Computed values

rhombohedral Zn2In2O5 [R3m] | DFT-r2SCAN (remark: signs depend on the cell's orientation) | d15 coefficient -0.3 pC/N | d22 coefficient -1.7 pC/N | d31 coefficient -0.3 pC/N | d33 coefficient 0.9 pC/N
monoclinic La5V2O12 [C2] | PBEsol+U (remark: signs depend on the cell's orientation) | d14 coefficient -5.0 pC/N | d16 coefficient 2.9 pC/N | d21 coefficient 1.8 pC/N | d22 coefficient -7.5 pC/N | d23 coefficient 0.2 pC/N | d25 coefficient 1.1 pC/N
monoclinic europium aluminum borate [C2] | r²SCAN and HSE06 (remark: signs depend on the cell's orientation) | d34 coefficient -13.4 pC/N | d36 coefficient 0.6 pC/N
tetragonal Cu4HfS4 [I-42m] | DFT-r2SCAN (remark: signs depend on the cell's orientation) | d14 coefficient -0.1 pC/N | d36 coefficient -2.6 pC/N
monoclinic MgTiSiO5 [Cc] | DFT-r2SCAN (remark: signs depend on the cell's orientation) | d31 coefficient -1.0 pC/N | d32 coefficient 17.9 pC/N | d33 coefficient -66.3 pC/N | d35 coefficient 44.0 pC/N
orthorhombic Ca2ZnAsP [Cmc21] | DFT-r2SCAN (remark: signs depend on the cell's orientation) | d15 coefficient -0.4 pC/N | d24 coefficient -13.4 pC/N | d31 coefficient 0.1 pC/N | d32 coefficient -11.2 pC/N | d33 coefficient 13.7 pC/N
rhombohedral Mg2ZnMoO6 [R3] | DFT-r2SCAN (remark: signs depend on the cell's orientation) | d11 coefficient -4.7 pC/N | d14 coefficient 17.1 pC/N | d15 coefficient -22.3 pC/N | d22 coefficient -3.4 pC/N | d31 coefficient -3.4 pC/N | d33 coefficient -21.7 pC/N
triclinic Zn2FeWO6 [P1] | r²SCAN+U and HSE06 (remark: signs depend on the cell's orientation) | d21 coefficient 0.9 pC/N | d22 coefficient -0.6 pC/N | d23 coefficient 0.5 pC/N | d24 coefficient 6.9 pC/N | d25 coefficient 0.6 pC/N | d26 coefficient 3.4 pC/N
BaCa2Y6O12 [P-6] | DFT-r2SCAN (remark: signs depend on the cell's orientation) | d11 coefficient -0.4 pC/N | d22 coefficient 1.7 pC/N
Mg2MnVO6 [P1] | r²SCAN+U and HSE06 (remark: signs depend on the cell's orientation) | d31 coefficient 1.4 pC/N | d32 coefficient -1.7 pC/N | d33 coefficient -8.5 pC/N | d34 coefficient -2.8 pC/N | d35 coefficient 1.1 pC/N | d36 coefficient 3.0 pC/N
monoclinic AgInGa4Te8 [C2] | r²SCAN+rVV10 and r²SCAN (remark: signs depend on the cell's orientation) | d34 coefficient -2.0 pC/N | d36 coefficient 0.3 pC/N
PtGeSe [Pca21] | DFT-r2SCAN (remark: signs depend on the cell's orientation) | d15 coefficient -3.4 pC/N | d24 coefficient 0.1 pC/N | d31 coefficient -1.4 pC/N | d32 coefficient 1.6 pC/N | d33 coefficient 0.1 pC/N
orthorhombic Mg2VN3 [Cmc21] | DFT-r2SCAN (remark: signs depend on the cell's orientation) | d15 coefficient 2.2 pC/N | d24 coefficient 1.6 pC/N | d31 coefficient 10.9 pC/N | d32 coefficient 13.8 pC/N | d33 coefficient -33.2 pC/N
B3 beryllium telluride | DFT-r2SCAN (remark: signs depend on the cell's orientation) | d14 coefficient -4.8 pC/N
GaGeMoO6 [P42nm] | r²SCAN+U and HSE06 (remark: signs depend on the cell's orientation) | d15 coefficient 1.1 pC/N | d31 coefficient 0.6 pC/N | d33 coefficient -1.2 pC/N
Zn4Se3S [P-43m] | DFT-r2SCAN (remark: signs depend on the cell's orientation) | d14 coefficient -0.6 pC/N